When barium at the potassium position (Ba_K) (site 2 of 2) in K₂PbHgCl₆ in R3, rhombohedral (1/6 substitution) is calculated with DFT (LDA), the cell spin magnetic moment is 0.960 Bohr magnetons and the maximum local spin moment is 0.404 Bohr magnetons.

We ran PBEsol+SOC on Gd substituting for La (site 1 of 2) in La2W2O9 in P-1 (1 in 4) and found that its cell spin magnetic moment is 6.954 Bohr magnetons, its maximum local spin moment is 6.744 Bohr magnetons and its maximum magnitude of the site-projected orbital moment is 0.018 Bohr magnetons.

When a neutral niobium-site vacancy (V_Nb) in NaBa₃NbO₆ in R3̄c, rhombohedral (44-atom supercell) is calculated with r²SCAN+D3(BJ)-ATM, the cell spin magnetic moment is 5 Bohr magnetons and the maximum local spin moment is 0.765 Bohr magnetons.

When calcium at the lutetium position (Ca_Lu) in FrLuS₂ in P6₃/mmc, hexagonal (1/8 substitution) is calculated with DFT (PBEsol) (remark: doubtful), the cell spin magnetic moment is 0.303 Bohr magnetons and the maximum local spin moment is 0.023 Bohr magnetons.

We ran DFT (LDA) on iron at the nickel position (Fe_Ni) in NiAgAl₂ in P4/mmm, tetragonal (1/8 substitution) (remark: doubtful) and found that its cell spin magnetic moment is 0.667 Bohr magnetons.

We ran DFT (r2SCAN) on cadmium at the indium position (Cd_In) (site 6 of 6) in ZnIn₆GeN₈ in Pm, monoclinic (1/12 substitution) (remark: doubtful) and found that its cell spin magnetic moment is 0.161 Bohr magnetons and its maximum local spin moment is 0.060 Bohr magnetons.

When iridium at the cobalt position (Ir_Co) (site 3 of 4) in ordered Ta₀.₇₅Nb₀.₂₅Co₂ in P3m1, trigonal (1/24 substitution) is calculated with DFT (PBEsol) (remark: doubtful), the cell spin magnetic moment is 2.57 Bohr magnetons.

When a neutral oxygen-site vacancy (V_O) (site 4 of 6) in Mg₃CdSn₂O₆ in Pm, monoclinic (24-atom supercell) is calculated with r²SCAN+D3(BJ), the cell spin magnetic moment is 0.000 Bohr magnetons and the maximum local spin moment is 0.000 Bohr magnetons.

When gallium at the tin position (Ga_Sn) in SrIn₂SnO₆ in R3, rhombohedral (1/4 substitution) is calculated with DFT (r2SCAN), the cell spin magnetic moment is 1 Bohr magnetons and the maximum local spin moment is 0.225 Bohr magnetons.

We ran AM05+U on sulfur at the oxygen position (S_O) (site 3 of 4) in Rb₄CuSi₂O₇ in P1̄, triclinic (1/14 substitution) and found that its cell spin magnetic moment is 1.999 Bohr magnetons and its maximum local spin moment is 0.569 Bohr magnetons.

When magnesium at the tin position (Mg_Sn) in Cu3Au-type Pd₃Sn (1/8 substitution) is calculated with r²SCAN+D3(BJ) (remark: doubtful), the cell spin magnetic moment is 0.351 Bohr magnetons and the maximum local spin moment is 0.017 Bohr magnetons.

We ran DFT (r2SCAN) on indium at the hafnium position (In_Hf) in hafnium pyrovanadate in Pa3̄, cubic (1/4 substitution) and found that its cell spin magnetic moment is 1 Bohr magnetons and its maximum local spin moment is 0.069 Bohr magnetons.

We ran DFT (PBEsol) on gallium at the zinc position (Ga_Zn) (4-fold site) in LaZn₃N₃ in P6₃/mmc, hexagonal (1/18 substitution) (remark: doubtful) and found that its cell spin magnetic moment is 0.250 Bohr magnetons and its maximum local spin moment is 0.032 Bohr magnetons.

When fluorine at the oxygen position (F_O) (site 1 of 2) in NaMn₃O₆ in C2/m, monoclinic (1/18 substitution) is calculated with DFT (r2SCAN) (remark: doubtful: the cells may differ in a second way, such as a distortion that only some of them made, so their differences needn't come from the stated change), the cell spin magnetic moment is 29 Bohr magnetons and the maximum local spin moment is 3.443 Bohr magnetons.

We ran r²SCAN+rVV10 on Au substituting for Si in Si2N2O in Cmc21 (1 in 16) and found that its cell spin magnetic moment is 1 Bohr magnetons and its maximum local spin moment is 0.266 Bohr magnetons.

We ran v2-sregTM on antimony at the selenium position (Sb_Se) in MgZn₂SSe₂ in I4̄m2, tetragonal (1/10 substitution) (remark: doubtful: the moment doesn't fit the electron count, so bands are partly filled on this k-mesh) and found that its cell spin magnetic moment is 1.105 Bohr magnetons and its maximum local spin moment is 0.279 Bohr magnetons.

When germanium at the indium position (Ge_In) (site 1 of 2) in ScInO₃ in R3, rhombohedral (1/8 substitution) is calculated with hybrid DFT (HSE06) (remark: doubtful), the cell spin magnetic moment is 0.000 Bohr magnetons and the maximum local spin moment is 0.000 Bohr magnetons.

When germanium at the copper position (Ge_Cu) in cuprous oxide in Pn3̄m, cubic (6.25% Ge doping) is calculated with DFT (r2SCAN) (remark: doubtful: the moment doesn't fit the electron count, so bands are partly filled on this k-mesh), the cell spin magnetic moment is 0.852 Bohr magnetons and the maximum local spin moment is 0.112 Bohr magnetons.

We ran r²SCAN+D4 on a neutral Sb vacancy in Ga4As3Sb in I-42m (40-atom cell) and found that its cell spin magnetic moment is 1 Bohr magnetons and its maximum local spin moment is 0.069 Bohr magnetons.

When nitrogen at the oxygen position (N_O) (4-fold site) in clinopyroxene NaMnGe₂O₆ (4.17% N doping) is calculated with DFT (PBEsol), the cell spin magnetic moment is 15 Bohr magnetons and the maximum local spin moment is 3.315 Bohr magnetons.

We ran DFT (LDA) on silicon at the aluminum position (Si_Al) (site 2 of 3) in ordered In₀.₂₅Al₀.₇₅Te in P6₃mc, hexagonal (1/18 substitution) (remark: doubtful) and found that its cell spin magnetic moment is 0.153 Bohr magnetons and its maximum local spin moment is 0.006 Bohr magnetons.

When tellurium at the bromine position (Te_Br) in Cs₂NiBrCl₅ in I4mm, tetragonal (1/4 substitution) is calculated with DD-r²SCANH, the cell spin magnetic moment is 3 Bohr magnetons and the maximum local spin moment is 1.168 Bohr magnetons.

We ran DFT (PBEsol) on strontium at the lanthanum position (Sr_La) (site 2 of 2) in La₂YScO₆ in Pm, monoclinic (1/8 substitution) and found that its cell spin magnetic moment is 0.957 Bohr magnetons and its maximum local spin moment is 0.089 Bohr magnetons.

When P substituting for S in a sheet of In2TeS (1 in 9) is calculated with DFT (r2SCAN), the cell spin magnetic moment is 1 Bohr magnetons and the maximum local spin moment is 0.398 Bohr magnetons.